First-principles data

Crystal	Symmetry	Case	Theory	Remark	Specific surface energy [J m-2]
rhombohedral LaRhF6	R-3	(01-12)-oriented surface	r2SCAN	-	0.53
orthorhombic TmTa2N4	Cmcm	(131)-oriented surface	r2SCAN	-	1.77
orthorhombic K2InSb	Pbcm	(010)-oriented surface	r2SCAN	-	0.33
monoclinic Cd3Te2S	Cc	(33-1)-oriented surface	r²SCAN+rVV10	-	0.42
monoclinic Ca3Ga2Ge4O14	C2	(100)-oriented surface	r2SCAN	-	0.92
orthorhombic CuPtO2	Pmna	(111)-oriented surface	r2SCAN	-	1.23
orthorhombic Hf2ZnN	Cmcm	(001)-oriented surface	r²SCAN+rVV10	-	2.05
orthorhombic SmIrSb	Pnma	(100)-oriented surface	r2SCAN	-	1.16
trigonal Hf2NbC3	P-3m1	(10-12)-oriented surface	r2SCAN	-	1.69
monoclinic KMg2Al3Si2O10F2	C2	(001)-oriented surface	r2SCAN	may be polar	1.07
cubic Mo3Zn2N	P4132	(210)-oriented surface	r2SCAN	-	2.32
triclinic CaEuTbNbO6	P-1	(-112)-oriented surface	r2SCAN	-	1.19
monoclinic Rb4P2Se9	C2/c	(10-2)-oriented surface	r²SCAN+rVV10	-	0.29
V5Ge3C	P63/mcm	(21-30) surface	r2SCAN	-	1.99
monoclinic Cu2InS3	Cc	(33-1)-oriented surface	r²SCAN+rVV10	-	0.71
tetragonal ZrTe4	P4/mcc	(110)-oriented surface	r²SCAN+rVV10	-	0.28
tetragonal Hg2GeTe4	I-4	(100)-oriented surface	r²SCAN+D4	-	0.35
Sr3WN3	P63/m	(10-11) surface	r2SCAN	-	0.84
Zn3Al2Te6	C2	(10-2) surface	r2SCAN	-	0.37
hexagonal SrAu4Zn6	P-6m2	(10-10)-oriented surface	r2SCAN	-	0.88
Sc2SbSe	Pmmn	(101) surface	r2SCAN	-	0.86
orthorhombic Sc7Rh2Se2	Imm2	(010)-oriented surface	r2SCAN	-	0.97
monoclinic W3Al8	C2/m	(31-2)-oriented surface	r2SCAN	-	1.85
tetragonal Co4Zn	I4/m	(231)-oriented surface	r2SCAN	-	2.17